DFT results

B2GP-PLYP-D3(BJ)//ωB97X-D3(BJ) gives the reaction PtBr(CO)(g) → Pt(CO)(g) + Br(g) (remark: not checked against measurements) a bond dissociation energy at 0 K of 2.51 eV.

r2SCAN+rVV10 predicts that Mo_4/AlN(10-10) (clean surface) (most stable flat-lying geometry) (remark: the flat form isn't level) has a shortest Mo-Mo distance within the cluster of 2.11 Å, a shortest distance to a surface N atom of 2.07 Å, a net Bader charge on the cluster of 0.41 e, a net Hirshfeld spin moment on the cluster of 1.6 μB and an adhesion energy against the free cluster frozen in this shape (positive if bound) of 9.13 eV.

transition-state theory on ωB97M-V//r2SCAN+rVV10 predicts that the reaction [C2H3O2]* + HfCp2Cl2 → Cl* + [C2H3O2]Hf(C5H5)2Cl (HfCp2Cl2 = dichlorobis(cyclopentadienyl)hafnium) at a full inhibitor layer of acetic acid (bound by AcOH + NH2* → C2H3O2* + NH3; 4.3 per nm²) on a-Si<sub>3</sub>N<sub>4</sub> surface bearing 4.3 NH<sub>2</sub> groups and 4.3 NH groups per nm² (1.16 nm² supercell, gas pressure 10 Pa) (remark: not checked against measurements; from a constrained structure, not a true saddle; its edge-sharing tetrahedra may be unusually reactive; one patch of a glass that a learned potential made; the slab has a lower form; with estimated vibrations) has a log10 of the net rate per site in s⁻¹, ignoring competing reactions (150 °C) of -19.6, a log10 of the net rate per site in s⁻¹, ignoring competing reactions (250 °C) of -16.3 and a log10 of the net rate per site in s⁻¹, ignoring competing reactions (350 °C) of -14.1.

DFT (PBEsol) predicts that polar orthorhombic (Pca21) Hf<sub>0.5</sub>Zr<sub>0.5</sub>O<sub>2</sub> with Ca on 3.12% of the cation sites and compensating vacancies on 1.56% of the O sites (-1% biaxial strain relative to the polar phase's (111) plane, lowest-energy orientation for this phase, one Zr<sub>16</sub>Hf<sub>15</sub>CaO<sub>63</sub> SQS cell) (remark: not checked against measurements) has an energy relative to the polar Pca21 film of 0.0 meV per formula unit.

DFT-LDA predicts that Al-substituted rutile TiO<sub>2</sub> (8-f.u. supercell, 2 Al_Ti, 1 oxygen vacancy) (lowest-energy configuration found, (001) film under +2% biaxial strain, space group Cm, ideal rutile axes with a ≤ b, single domain at 0 K and constant strain) (remark: the same calculation in r2SCAN+rVV10 missed its lab check; undoped rutile TiO2 comes out much too soft) has a permittivity between fields of ±1 MV/cm (normal to the film) of 72.5, a polarization induced by 1 MV/cm (normal to the film, in the stiffer sense) of 6.06 μC/cm² and an energy density stored at 1 MV/cm (normal to the film, in the stiffer sense) of 2.94 J/cm³.

DFT (PBEsol) predicts that the Ti vacancy defect on the FeB-type TiSi(001) surface terminated by both Si and Ti atoms (bulk-truncated surface, most stable termination) (remark: the same calculation in r2SCAN missed its lab check on pure metals' adatoms; this ideal face wouldn't be stable in equilibrium) has a migration barrier (along [010]) of 1.76 eV and an activation energy of diffusion, formation plus migration (along [010], stoichiometric crystal at 300 °C) of 2.62 eV.

harmonic transition-state theory on RPBE//rev-vdW-DF2 predicts that *AlH<sub>3</sub>F → *AlH<sub>2</sub>F + *H over W(110) has a log10 of the forward rate constant in s⁻¹ (200 °C) of 12.7, a log10 of the forward rate constant in s⁻¹ (300 °C) of 12.8, a log10 of the forward rate constant in s⁻¹ (400 °C) of 12.8 and a log10 of the backward rate constant in s⁻¹ (300 °C, per site at unit coverages) of 10.4.

HSE06 on r2SCAN geometries predicts that an In atom (bonded to 5 O; 2.97 Å from the defect) at an O vacancy holding one H (charge +1; as H on metal; the missing O was bonded to 1 In and 2 Ga; nearest metals Ga at 2.1 Å, Ga at 2.5 Å, In at 3.1 Å, Ga at 3.2 Å and Ga at 3.6 Å) in amorphous In-Ga oxide (In:Ga = 2:1) (remark: such values missed their lab check, which had only other elements; a learned potential made the glass) has a quadrupole coupling C_Q of ¹¹⁵In of 276 MHz.

LAK on r2SCAN geometries gives an In atom (bonded to 5 O at 2.09 to 2.16 Å) in amorphous In2O3 (defect-free, quenched sample 4) (remark: such values missed their lab check, which had only other elements; a learned potential made the glass) a quadrupole coupling C_Q of ¹¹⁵In of 224 MHz.

RPBE gives a Ge•(Si₂Ge) dangling bond near the relaxed Si<sub>0.25</sub>Ge<sub>0.75</sub>(001)/SiO<sub>2</sub> boundary (1.4 Å into the Si0.25Ge0.75 from interface 1, total charge 0, reaction: Ge• + H2O → Ge-OH + H) (remark: one path at one site in one model; the released atom ends up bonded, not free; not checked against measurements) a forward barrier of 1.35 eV, a reverse barrier of 0.80 eV and a reaction energy (final less initial state) of 0.55 eV.

transition-state theory on optB88-vdW//r2SCAN+rVV10 gives the reaction Si-H* + MoCl5 → Si-MoCl4* + HCl at a full inhibitor layer of butylphosphonic acid (bound by BuPO3H2 + H* → PC4H10O3* + H2; 5.1 per nm²) on H-capped silicon (100)-(2×1) surface, one H on each atom of the dimers (1.18 nm² supercell, gas pressure 10 Pa) (remark: not checked against measurements; a surface atom is drawn up, over an unknown barrier; from a constrained structure, not a true saddle; its electronic state is in doubt; other bonds change too; with estimated vibrations) a log10 of the rate constant of the reaction from the adsorbed state in s⁻¹ (400 °C) of -17.8.

transition-state theory on r2SCAN+rVV10 gives tricarbonyl(trimethylenemethane)ruthenium adsorbed on a full inhibitor layer of acetic acid (bound by AcOH → C2H3O2* + ½ H2; 6.8 per nm²), less one molecule per cell, on clean Co(0001) surface (1.47 nm² supercell, gas pressure 10 Pa) (remark: not checked against measurements; with estimated vibrations) a log10 of the equilibrium fractional coverage by the intact molecule, ignoring reactions (250 °C) of -9.6.

PBEsol ΔSCF on r2SCAN+rVV10 geometries gives a B atom (in B2H6; bonded to 3 H, and to Si and Ti of the surface) of reacted B2H6 (rearranged) on pristine (001) facet of C54-type TiSi<sub>2</sub> (surface coverage 0.64 nm⁻²) (remark: not checked against measurements; the thin slab distorts; the surface is metastable, as it has a lower form; other products may be lower) a core-level B 1s binding-energy shift (relative to B bonded to 4 H and B in gaseous B2H6, after adding the adsorbate-free surface's work function) of -4.08 eV.

TASK on r2SCAN geometries gives heavily magnesium-doped InP (F-43m, 1.2×10²¹ dopant atoms/cm³ on 6.25% of the indium sites) (ordered neutral dopants, r2SCAN+rVV10 lattice parameters of the pristine host, spin-orbit coupling neglected) (remark: the same calculation in HSE06 missed its lab check) a rise of the absorption edge (undoped host with as many holes in rigid bands) of 0.502 eV, an optical effective mass (undoped host with as many holes in rigid bands) of 0.520 m_e and a unscreened plasma energy (undoped host with as many holes in rigid bands) of 1.80 eV.

PBE0-D3(BJ)/SMD//B3LYP-D4 predicts that the aqueous cleavage of the Si-O bond of SiF2-O in the ring SiF2O(SiH2O) (a cluster model of strained SiO2) by acid hydrolysis with H3O⁺ (with 3 extra explicit water molecules and 1 M etchant, via an associative route) (remark: this method missed its lab check; in ωB97M-V/SMD it lies below a neighboring minimum, so is no barrier from that side; probably too high, as the hydronium must stay beside the bond) has a Gibbs energy of the second transition state relative to the separated reactants (Si-O breaks and 2 H transfers, 25 °C) of -6.2 kJ/mol.

transition-state theory on PBE0-D3(BJ) on r2SCAN+rVV10 geometries gives one H2O molecule in amorphous carbon hydrogenated to 36 at.% H (model composition C<sub>96</sub>H<sub>54</sub>) (remark: not checked against measurements; the glass is a bond-switching model; may hold only below about 10^3 Pa; for the intact gas, which may also react with the glass; uncertain by an order of magnitude or more; a real film may be far more permeable) a log10 of the permeability in mol/(m s Pa) (dilute gas, 25 °C, median over 5 cells) of -33.0.